adsorbed C6H6 layer on Si-terminated h-MoSi2(10-11), 1.07 nm² cell by optB88-vdW//rev-vdW-DF2 (remark: not checked against measurements; a forced packing, past saturation) => average binding energy per adsorbate at 2.8 per nm², with negative meaning bound 0.24 eV
Ru(10-11) surface with adsorbed 1,3-cyclohexadiene, 0.93 nm² cell, chd: 1,3-cyclohexadiene by optB88-vdW//rev-vdW-DF2 (remark: not checked against measurements; a forced packing, past saturation) => average binding energy per adsorbate at 4.3 per nm², with negative meaning bound -0.97 eV
an adlayer of AlF on Mo(110), 1.12 nm² cell by rev-vdW-DF2 (remark: not checked against measurements; lies above a mixture of thinner and denser layers in rev-vdW-DF2) => average binding energy per adsorbate at 3.6 per nm², with negative meaning bound -2.88 eV, average binding energy per adsorbate at 5.3 per nm², with negative meaning bound -2.87 eV, average binding energy per adsorbate at 8.9 per nm², with negative meaning bound -2.94 eV, average binding energy per adsorbate at 11.6 per nm², with negative meaning bound -2.85 eV, average binding energy per adsorbate at 12.5 per nm², with negative meaning bound -2.81 eV
rhodium (211) surface with adsorbed PF3, 1.07 nm² cell by r2SCAN+rVV10//rev-vdW-DF2 (remark: a forced packing, past saturation; the slab's lower magnetic state isn't used) => average binding energy per adsorbate at 7.5 per nm², with negative meaning bound -1.61 eV
adlayer of tmeda on Si-terminated NiSi2(111), 1.54 nm² cell, tmeda: tetramethylethylenediamine by rev-vdW-DF2 (remark: not checked against measurements) => average binding energy per adsorbate at 0.7 per nm², with negative meaning bound -1.57 eV, average binding energy per adsorbate at 1.3 per nm², with negative meaning bound -1.42 eV, average binding energy per adsorbate at 2.6 per nm², with negative meaning bound -1.24 eV